Calculated properties

| compound | system | functional | remark | adsorption energy before reaction (negative if bound) [eV] | reaction energy (from the separated reactants to the product) [eV] |
|---|---|---|---|---|---|
| H/Si(100)-(2×1) with H-Si-Si-H dimers | etch step (*O)2(*SiH)SiH + HCl(g) → (*O)(*SiH)SiHCl + *OH (HCl breaking the Si-O back bond; O inserted in two of its back bonds), computational cell spanning 1.18 nm² in the surface plane | HSE06-D3(BJ)//r2SCAN+rVV10 with a ωB97M-V cluster correction | not checked against measurements | -0.28 | -0.09 |